Computed values

| formula | space group | system | functional | remark | result | experiment |
|---|---|---|---|---|---|---|
| HfZrVN3 | P3m1 | - | DFT (PBE) | doubtful | density of states within about 0.4 eV of the Fermi energy 0.547 states/eV per atom | - |
| YAuGe | Cmc2_1 | Lu_Y, 1/8 substitution | DFT (r2SCAN) | doubtful | density of states within about 0.4 eV of the Fermi energy 0.151 states/eV per atom | - |
| MgOsO3 | R-3c | - | DFT (PBEsol) | - | density of states within about 0.4 eV of the Fermi energy 0.571 states/eV per atom | - |
| Laves phase CsBi2 | Fd-3m | neutral Va_Bi, Cs-rich case, periodic cell with 24 atoms | r2SCAN+D3(BJ) | doubtful: it includes the strain energy of another functional's geometry | formation energy E_f 0.2 eV | - |
| reidite (zirconium(IV) silicate) | I4_1/a | (001) surface, film thickness 10.5 Å | DFT (PBE) | - | IP 7.4 eV | - |
| NiPS3 (nickel hexathiohypodiphosphate) | C2/m | 2D slab, 2 monolayers | DFT (LDA) | not the ground state; doubtful | WF 5.1 eV | - |
| ZrGeO4 | I41/a | - | SevenNet-l3i5 (machine-learned potential) | - | ΔHf -2.5 eV per atom | - |
| HgZrS3 | R-3c | - | DFT (PBEsol) | - | second-order elastic constant C13 65.39 GPa; second-order elastic constant C33 95.26 GPa; second-order elastic constant C44 27.50 GPa; Poisson's ratio from the Hill-averaged bulk and shear moduli 0.362; vL (polycrystal) 4.606 km/s; vt (polycrystal) 2.144 km/s | - |
| HfZrTi2O8 | Pm | neutral Zr-on-Ti antisite (site 1 of 2), 24-atom cell | DFT (PBE) | - | calculated widest band gap in the vicinity of the Fermi level 3.209 eV; calculated highest occupied to lowest unoccupied eigenvalue gap 3.209 eV | - |
| zinc blende gallium bismide | F-43m | - | r2SCAN+rVV10 | - | density of states within about 0.2 eV of the Fermi energy 0.064 states/eV per atom | - |
| BaCuF4 | Cmc21 | neutral F vacancy (site 3 of 4), 24-atom cell, from the pure elements | DFT (PBEsol) | - | formation energy E_f 2.5 eV | - |
| ZnTe (zinc telluride) | P6_3mc | (10-10) surface, film thickness 8.7 Å | SevenNet-l3i5+D3(BJ) (machine-learned potential) | - | E_surf 0.6 J/m² | ZnTe (F-43m): surface energy 0.56 J/m² ((110) face, fracture energy, fracture experiments) |
| ordered YSc0.5In0.5GaN3 | Cm | - | DFT (r2SCAN) | doubtful: the cell and its end members may not have kept one structure | enthalpy of mixing ΔH_mix from the Cm end members Sc3InGa2N6 and Y3InGa2N6 19.61 meV/atom | - |
| ordered Sc0.25In0.25Al0.375Ga0.125N | C2/m | - | PET-MAD-S 1.6 (machine-learned potential) | - | cell volume per atom 10 Å³ per atom | - |
| ordered Ga0.5In1.5O3 | R3 | neutral F_i, 40-atom supercell | DFT (PBEsol) | - | total spin magnetic moment of the cell 1 Bohr magnetons; maximum atom-resolved spin moment 0.136 Bohr magnetons | - |
| CoCu | P-6m2 | (11-20) surface, film thickness 5.0 Å | DFT (PBEsol) | doubtful: it includes the strain energy of another functional's geometry | E_surf 2.7 J/m² | - |
| GeSc2Se2Te2 | Imm2 | - | PET-OMat-S (machine-learned potential) | - | cell volume per atom 27 Å³ per atom | - |
| Ga4Al3Sb7 | Cm | Te substituting for Sb (site 1 of 7), 1 in 21 | DFT (PBE) | - | calculated widest band gap in the vicinity of the Fermi level 0.499 eV; calculated highest occupied to lowest unoccupied eigenvalue gap 0.000 eV | - |
| antifluorite disodium selenide | - | - | DFT (PBEsol) | - | highest zone-center phonon frequency of the computed cell 226.6 1/cm | - |
| CdS (cadmium monosulfide) | P6_3mc | Se_S (site 2 of 4), 1/24 substitution | HSE06@PBE | - | calculated widest band gap in the vicinity of the Fermi level 1.861 eV; calculated highest occupied to lowest unoccupied eigenvalue gap 1.861 eV | undoped CdS (phase not stated): band gap 2.42 eV (direct, bulk) |
| alpha-ThSi2-type lanthanum disilicide | I4_1/amd | In_Si, 1/20 substitution | DFT (PBEsol) | - | density of states within about 0.4 eV of the Fermi energy 0.502 states/eV per atom | - |
| ScInN2 | P4/mmm | C substituting for N (next to 2 In and 4 Sc), 1 in 16 | hybrid DFT (HSE06) | - | calculated widest band gap in the vicinity of the Fermi level 0.774 eV; calculated highest occupied to lowest unoccupied eigenvalue gap 0.000 eV | - |
| HfSSe | - | neutral Se vacancy in a sheet, 36-atom cell | DFT (r2SCAN) | - | vertical height h between the lowest and highest atoms 3.425 angstrom; mean outward NN displacement Δr around the defect 0.394 angstrom; maximum displacement of a host atom from its unrelaxed position 0.395 angstrom | - |
| HfO2 (hafnium(IV) oxide) | P4_2/nmc | (100) surface, film thickness 3.6 Å | rev-vdW-DF2 | - | IP 6.3 eV | - |